Computed values

DFT-r2SCAN predicts that thortveitite-type indium digermanate (biaxially strained by +1.5% in the (001) plane, cell otherwise fixed) has a ⟨d_NN⟩ of 1.826 angstrom and a shortest bond length from In to its first coordination sphere of 2.153 angstrom. DFT-r2SCAN gives InGaO3 (space group #161) (biaxially strained by +1.5% in the (0001) plane, cell otherwise fixed) a ⟨d_NN⟩ of 1.991 angstrom, a shortest bond length from O to its first coordination sphere of 1.954 angstrom and a distance from oxygen to the furthest atom in its first coordination sphere of 2.258 angstrom. DFT-r2SCAN gives Ga6PAs5 (space group #21) (at the lattice parameters of Al6PAs5) a ⟨d_NN⟩ of 2.426 angstrom and a Ga-site bond length averaged over the 4 nearest neighbours of 2.444 angstrom. DFT-r2SCAN gives MnPt5 (space group #65) (biaxially strained by +2% in the (010) plane, cell otherwise fixed) a ⟨d_NN⟩ of 2.767 angstrom, a shortest bond length from Mn to its first coordination sphere of 2.754 angstrom and a distance from manganese to the furthest atom in its first coordination sphere of 2.820 angstrom. DFT-r2SCAN gives LaAg (space group Pm-3m) (on the lattice of LaIn) a ⟨d_NN⟩ of 3.427 angstrom and an Ag-site bond length averaged over the 8 nearest neighbours of 3.427 angstrom. DFT-r2SCAN predicts that dinickel silicide (space group #225) (at the lattice parameters of Ir2Si) has a ⟨d_NN⟩ of 2.429 angstrom and a Ni-site bond length averaged over the 4 nearest neighbours of 2.429 angstrom. DFT-r2SCAN gives TiSnO4 (space group #119) (biaxially strained by +4.5% in the (001) plane, cell otherwise fixed) a ⟨d_NN⟩ of 2.032 angstrom, a shortest bond length from Sn to its first coordination sphere of 2.095 angstrom and a distance from tin to the furthest atom in its first coordination sphere of 2.105 angstrom. DFT-r2SCAN predicts that Rh2Al3 (space group #164) (at the lattice parameters of Pt2Al3) has a ⟨d_NN⟩ of 2.549 angstrom and a Rh-site bond length averaged over the 11 nearest neighbours of 2.688 angstrom.